orthorhombic Ni3Sn2Zn3 (space group Pmm2) by MACE-MPA-0 (machine-learned potential) → volume 15 Å^3/atom
rhombohedral Ga2NP (space group R3m) by GGA-PBE → E_form -0.2 eV atom⁻¹